Simulation summary

r²SCAN gives an O atom (bonded to 2 Ga and 2 Zn at 1.88 to 2.43 Å) in amorphous InGaZnO4 cooled from the melt at 270 K/ps (defect-free, melt-quenched sample 4) (remark: such values missed their lab check; a learned potential made the glass) a ¹⁷O quadrupole coupling C_Q (eQV_zz/h) of 4.57 MHz and a η (EFG) of 0.82.